Calculated properties

- SnTeSe (P21/m), (10-2) surface: r2SCAN+rVV10 surface energy 0.29 J/m²
- Cu5Si2 (P-42c, No. 112): r2SCAN meta-GGA theoretical band gap 0.00 eV
- LiFe(SO4)F (P-1): r2SCAN+U (remark: the magnetic order is undecided) largest atomic moment 3.41 μB, magnetisation 0.13 T, lead of parallel spins over the best other order -5 meV per magnetic atom
- KInSn4S10 (C2/m, No. 12): HSE06 hybrid DFT theoretical band gap 2.34 eV
- Zn3ZrO5 (Pc, No. 7): r2SCAN meta-GGA density 5.81 g/cm³, energy above competing phases 29 meV/atom, cohesive energy 5.01 eV/atom
- CrVO4 (Cc, No. 9): HSE06 hybrid DFT largest atomic moment 2.41 μB, magnetisation 0.58 T, lead of parallel spins over the best other order 3 meV per magnetic atom [measured: CrVO4 (CrVO4 type, Cmcm): ordered moment = 2.1 μB (for Cr, neutron diffraction)]
- InSn2Bi (Pmmn, No. 59), (0 1 1) surface: r2SCAN+rVV10 work function 4.28 eV
- CaMgRe2O6 (Pmc21, No. 26): HSE06 hybrid DFT largest atomic moment 1.33 μB, magnetisation 0.00 T, lead of parallel spins over the best other order -262 meV per magnetic atom
- RuV2O5 (P1, No. 1): r2SCAN+U theoretical band gap 0.00 eV
- MgIn2GeN4 (I-42m, No. 121): HSE06 hybrid DFT theoretical band gap 1.95 eV
- CoNi2Cu2 (P4/nmm, No. 129): r2SCAN meta-GGA (remark: the magnetic order is undecided) largest atomic moment 2.00 μB, magnetisation 0.67 T, size of the spin polarisation at Fermi level 56 %, lead of parallel spins over the best other order 0.0 meV per magnetic atom
- TaFeAl2 (Cm, No. 8): r2SCAN meta-GGA energy of formation -0.24 eV per atom
- Au2Ga3Al (P4/nmm, No. 129), (1 0 2) surface: r2SCAN meta-GGA work function 4.38 eV
- Sr2SiO4 (I4/mmm, No. 139): r2SCAN meta-GGA shear modulus 86 GPa, Young's modulus 214 GPa
- GdO2 (C2/m, No. 12): HSE06 hybrid DFT energy of formation -2.96 eV per atom
- ZnAl2Se4 (P-42c, No. 112), element: Al: GGA-PBEsol (remark: with PBEsol standing in) mean shielding of ²⁷Al 447 ppm